First-principles data

1. polar o-phase (Pca21) HfO2 (011) film with 8 layers of metal ions and vacuum on both sides, polarization along c, fluorine substituted for oxygen 2:1 on both surfaces, 1 O replaced per surface per 37 Å² cell: r²SCAN+rVV10 (remark: not checked against measurements; includes the effect of the field from its faces' net charge; it may have no barrier to the lower form; only metastable) excess stress per face along the cell's 5.22 Å edge (positive if tensile) -0.48 N/m, excess stress per face perpendicular to the cell's 5.22 Å edge (positive if tensile) 0.94 N/m, magnitude of the shear excess stress per face along the cell's 5.22 Å edge 1.91 N/m